Compound	Functional	Remark	Segregation energy from its most stable site in bulk Ru (negative if bound) [eV]
diffusion of O along the (11-22)[1-100] symmetric tilt GB in hcp Ru	DFT (PBEsol)	the same calculation in r2SCAN missed its lab check	-0.70